Simulation summary

r²SCAN predicts that monoclinic Bi2Ir (P21/c) has an average volume per atom of 25.1 A^3/atom.
HSE gives K2ZnSiS4 (Fddd) an average volume per atom of 27.5 A^3/atom.
r²SCAN predicts that tetragonal N4NiSc6 (I4/mmm) has an average volume per atom of 13.2 A^3/atom.
r2SCAN+U predicts that monoclinic Cu2O7Y4 (C2/m) has an average volume per atom of 15.2 A^3/atom.
r2SCAN+rVV10 predicts that trigonal GeTe5Zn4 (P3m1) has an average volume per atom of 28.1 A^3/atom.
r2SCAN+rVV10 gives tetragonal LiLuMg18S4Se16 (P4/mmm) an average volume per atom of 19.8 A^3/atom.
r²SCAN gives TlIn3S3 (Pnnm) an average volume per atom of 26.4 A^3/atom.
r²SCAN predicts that tetragonal AlNb (P4/mmm) has an average volume per atom of 16.7 A^3/atom.
r2SCAN+rVV10 gives cubic In4SbTe3 (Pm-3m) an average volume per atom of 29.2 A^3/atom.
r²SCAN gives tetragonal bismuth copper oxyselenide (P4/nmm) an average volume per atom of 17.3 A^3/atom.
r²SCAN predicts that tetragonal F9Li5Mg2O2Sr2 (P4mm) has an average volume per atom of 10.8 A^3/atom.
r2SCAN+rVV10 gives rhombohedral Bi2Po3 (R-3m) an average volume per atom of 36.8 A^3/atom.
GGA-PBEsol gives hexagonal CMgTi2 (P63/mmc) an average volume per atom of 15.2 A^3/atom.
r²SCAN predicts that CdSc2O4 (Fd-3m) has an average volume per atom of 13.0 A^3/atom.
r²SCAN gives trigonal GaHf2InN2Sc2 (P3m1) an average volume per atom of 16.2 A^3/atom.
r²SCAN predicts that tetragonal PdPtS2 (P42/m) has an average volume per atom of 17.4 A^3/atom.